r²SCAN+rVV10 predicts that Ag2MgSiTe4 (space group I-42m, #121) has a constant-volume specific heat capacity at 298 K of 0.243 kJ/(kg K).

r2SCAN predicts that CaGa2As2O7 (space group R32, #155) has a constant-volume specific heat capacity at 298 K of 0.516 kJ/(kg K).

r²SCAN+rVV10 predicts that CsFeS2 (space group Immm, #71) has a constant-volume specific heat capacity at 298 K of 0.362 kJ/(kg K).

r²SCAN+U gives Sr3NiScO6 (space group C2/c, #15) a constant-volume specific heat capacity at 298 K of 0.487 kJ/(kg K).

r²SCAN+U gives CaMo2O4 (space group Pmmn) a constant-volume specific heat capacity at 298 K of 0.462 kJ/(kg K).

r2SCAN gives Ga5P3Se3 (space group Pmm2, #25) a constant-volume specific heat capacity at 298 K of 0.365 kJ/(kg K).

r2SCAN gives europium orthovanadate (space group I41/amd, #141) a constant-volume specific heat capacity at 298 K of 0.422 kJ/(kg K).

r2SCAN predicts that SrY2Si3O10 (space group P-1) has a constant-volume specific heat capacity at 298 K of 0.537 kJ/(kg K).